{"formula": "an isolated pair of neutral Te and Pb atoms", "case": "lowest electronic state found, classical scattering by the repulsive part of the potential, by centre-of-mass energy", "xc": "scalar-relativistic CCSD(T)", "remark": "not checked against measurements", "transport cross section at 100 eV [Å²]": 6.08, "transport cross section at 300 eV [Å²]": 4.03}
{"formula": "Zr + Pd system (two neutral atoms in free space)", "case": "vs. E_cm, classical scattering on the repulsive part of V(r), lowest state found", "xc": "scalar-relativistic LDA", "remark": "not checked against measurements", "transport cross section at 100 eV [Å²]": 4.52, "transport cross section at 300 eV [Å²]": 3.01, "transport cross section at 1000 eV [Å²]": 1.76, "transport cross section at 3000 eV [Å²]": 0.939}
{"formula": "an isolated pair of neutral Ga and Re atoms", "case": "lowest electronic state found, classical scattering by the repulsive part of the potential, by centre-of-mass energy", "xc": "scalar-relativistic r2SCAN", "remark": "not checked against measurements", "transport cross section at 100 eV [Å²]": 4.52, "transport cross section at 300 eV [Å²]": 2.89, "transport cross section at 1000 eV [Å²]": 1.65, "transport cross section at 3000 eV [Å²]": 0.930}
{"formula": "He + Ti system (two neutral atoms in free space)", "case": "vs. E_cm, classical scattering on the repulsive part of V(r), lowest state found", "xc": "scalar-relativistic PBE0", "remark": "not checked against measurements", "transport cross section at 100 eV [Å²]": 1.24, "transport cross section at 300 eV [Å²]": 0.575, "transport cross section at 1000 eV [Å²]": 0.215, "transport cross section at 3000 eV [Å²]": 0.0674}
{"formula": "Sc + In system (two neutral atoms in free space)", "case": "vs. E_cm, classical scattering on the repulsive part of V(r), lowest state found", "xc": "scalar-relativistic CCSD(T)", "remark": "not checked against measurements; less sure, as one determinant describes the pair poorly", "transport cross section at 100 eV [Å²]": 4.55, "transport cross section at 300 eV [Å²]": 2.68, "transport cross section at 1000 eV [Å²]": 1.41, "transport cross section at 3000 eV [Å²]": 0.715}
{"formula": "Be + Ag system (two neutral atoms in free space)", "case": "vs. E_cm, classical scattering on the repulsive part of V(r), lowest state found", "xc": "scalar-relativistic MP2", "remark": "not checked against measurements", "transport cross section at 100 eV [Å²]": 2.27, "transport cross section at 300 eV [Å²]": 1.26, "transport cross section at 1000 eV [Å²]": 0.554, "transport cross section at 3000 eV [Å²]": 0.233}
{"formula": "an isolated pair of neutral Si and Sn atoms", "case": "lowest electronic state found, classical scattering by the repulsive part of the potential, by centre-of-mass energy", "xc": "scalar-relativistic LDA", "remark": "not checked against measurements; the basis may hold a barely bound electron too tightly", "transport cross section at 3000 eV [Å²]": 0.581}
{"formula": "an isolated pair of neutral F and Rb atoms", "case": "lowest electronic state found, classical scattering by the repulsive part of the potential, by centre-of-mass energy", "xc": "scalar-relativistic MP2", "remark": "not checked against measurements", "transport cross section at 100 eV [Å²]": 2.76, "transport cross section at 300 eV [Å²]": 1.66, "transport cross section at 1000 eV [Å²]": 0.811, "transport cross section at 3000 eV [Å²]": 0.363}
{"formula": "Mo + Te system (two neutral atoms in free space)", "case": "vs. E_cm, classical scattering on the repulsive part of V(r), lowest state found", "xc": "scalar-relativistic PBE0", "remark": "not checked against measurements", "transport cross section at 100 eV [Å²]": 5.56, "transport cross section at 300 eV [Å²]": 3.49, "transport cross section at 1000 eV [Å²]": 1.91, "transport cross section at 3000 eV [Å²]": 1.04}
{"formula": "an isolated pair of neutral V and Ga atoms", "case": "lowest electronic state found, classical scattering by the repulsive part of the potential, by centre-of-mass energy", "xc": "scalar-relativistic r2SCAN", "remark": "not checked against measurements", "transport cross section at 100 eV [Å²]": 3.58, "transport cross section at 300 eV [Å²]": 2.15, "transport cross section at 1000 eV [Å²]": 1.09, "transport cross section at 3000 eV [Å²]": 0.564}
{"formula": "an isolated pair of neutral Pt atoms", "case": "lowest electronic state found, classical scattering by the repulsive part of the potential, by centre-of-mass energy", "xc": "scalar-relativistic ωB97M-V", "remark": "not checked against measurements", "transport cross section at 100 eV [Å²]": 5.57, "transport cross section at 300 eV [Å²]": 3.76, "transport cross section at 1000 eV [Å²]": 2.28, "transport cross section at 3000 eV [Å²]": 1.34}
{"formula": "H + Sn system (two neutral atoms in free space)", "case": "vs. E_cm, classical scattering on the repulsive part of V(r), lowest state found", "xc": "scalar-relativistic MP2", "remark": "not checked against measurements", "transport cross section at 100 eV [Å²]": 1.14, "transport cross section at 300 eV [Å²]": 0.538, "transport cross section at 1000 eV [Å²]": 0.200, "transport cross section at 3000 eV [Å²]": 0.0640}
{"formula": "Sc + Tc system (two neutral atoms in free space)", "case": "vs. E_cm, classical scattering on the repulsive part of V(r), lowest state found", "xc": "scalar-relativistic MP2", "remark": "not checked against measurements; less sure, as one determinant describes the pair poorly; far from CCSD(T), as second order isn't enough", "transport cross section at 100 eV [Å²]": 3.64, "transport cross section at 300 eV [Å²]": 2.36, "transport cross section at 1000 eV [Å²]": 1.32}
{"formula": "Nb + Pt system (two neutral atoms in free space)", "case": "vs. E_cm, classical scattering on the repulsive part of V(r), lowest state found", "xc": "scalar-relativistic ωB97M-V", "remark": "not checked against measurements", "transport cross section at 100 eV [Å²]": 4.93, "transport cross section at 300 eV [Å²]": 3.33, "transport cross section at 1000 eV [Å²]": 1.98, "transport cross section at 3000 eV [Å²]": 1.11}
{"formula": "an isolated pair of neutral Ar and K atoms", "case": "lowest electronic state found, classical scattering by the repulsive part of the potential, by centre-of-mass energy", "xc": "scalar-relativistic MP2", "remark": "not checked against measurements", "transport cross section at 100 eV [Å²]": 3.82, "transport cross section at 300 eV [Å²]": 2.08, "transport cross section at 1000 eV [Å²]": 0.918, "transport cross section at 3000 eV [Å²]": 0.395}
{"formula": "an isolated pair of neutral Na and Cr atoms", "case": "lowest electronic state found, classical scattering by the repulsive part of the potential, by centre-of-mass energy", "xc": "scalar-relativistic ωB97M-V", "remark": "not checked against measurements", "transport cross section at 100 eV [Å²]": 2.85, "transport cross section at 300 eV [Å²]": 1.51, "transport cross section at 1000 eV [Å²]": 0.693, "transport cross section at 3000 eV [Å²]": 0.313}
{"formula": "C + K system (two neutral atoms in free space)", "case": "vs. E_cm, classical scattering on the repulsive part of V(r), lowest state found", "xc": "scalar-relativistic r2SCAN", "remark": "not checked against measurements", "transport cross section at 100 eV [Å²]": 2.05, "transport cross section at 300 eV [Å²]": 1.12, "transport cross section at 1000 eV [Å²]": 0.451, "transport cross section at 3000 eV [Å²]": 0.174}
{"formula": "Sr + Cd system (two neutral atoms in free space)", "case": "vs. E_cm, classical scattering on the repulsive part of V(r), lowest state found", "xc": "scalar-relativistic Hartree-Fock", "remark": "not checked against measurements", "transport cross section at 100 eV [Å²]": 5.13, "transport cross section at 300 eV [Å²]": 3.17, "transport cross section at 1000 eV [Å²]": 1.79, "transport cross section at 3000 eV [Å²]": 0.942}
{"formula": "Ni + Pt system (two neutral atoms in free space)", "case": "vs. E_cm, classical scattering on the repulsive part of V(r), lowest state found", "xc": "scalar-relativistic LDA", "remark": "not checked against measurements", "transport cross section at 100 eV [Å²]": 4.19, "transport cross section at 300 eV [Å²]": 2.76, "transport cross section at 1000 eV [Å²]": 1.60, "transport cross section at 3000 eV [Å²]": 0.907}
{"formula": "Al + As system (two neutral atoms in free space)", "case": "vs. E_cm, classical scattering on the repulsive part of V(r), lowest state found", "xc": "scalar-relativistic PBE0", "remark": "not checked against measurements", "transport cross section at 100 eV [Å²]": 3.16, "transport cross section at 300 eV [Å²]": 1.83, "transport cross section at 1000 eV [Å²]": 0.925, "transport cross section at 3000 eV [Å²]": 0.425}
{"formula": "As + Sr system (two neutral atoms in free space)", "case": "vs. E_cm, classical scattering on the repulsive part of V(r), lowest state found", "xc": "scalar-relativistic r2SCAN", "remark": "not checked against measurements", "transport cross section at 100 eV [Å²]": 4.58, "transport cross section at 300 eV [Å²]": 2.75, "transport cross section at 1000 eV [Å²]": 1.46, "transport cross section at 3000 eV [Å²]": 0.771}
{"formula": "Ar + I system (two neutral atoms in free space)", "case": "vs. E_cm, classical scattering on the repulsive part of V(r), lowest state found", "xc": "scalar-relativistic MP2", "remark": "not checked against measurements", "transport cross section at 100 eV [Å²]": 4.96, "transport cross section at 300 eV [Å²]": 2.91, "transport cross section at 1000 eV [Å²]": 1.44, "transport cross section at 3000 eV [Å²]": 0.695}
{"formula": "an isolated pair of neutral K and Br atoms", "case": "lowest electronic state found, classical scattering by the repulsive part of the potential, by centre-of-mass energy", "xc": "scalar-relativistic Hartree-Fock", "remark": "not checked against measurements", "transport cross section at 100 eV [Å²]": 4.36, "transport cross section at 300 eV [Å²]": 2.48, "transport cross section at 1000 eV [Å²]": 1.17, "transport cross section at 3000 eV [Å²]": 0.567}
{"formula": "Sn + Ta system (two neutral atoms in free space)", "case": "vs. E_cm, classical scattering on the repulsive part of V(r), lowest state found", "xc": "scalar-relativistic LDA", "remark": "not checked against measurements", "transport cross section at 100 eV [Å²]": 5.46, "transport cross section at 300 eV [Å²]": 3.54, "transport cross section at 1000 eV [Å²]": 2.04, "transport cross section at 3000 eV [Å²]": 1.15}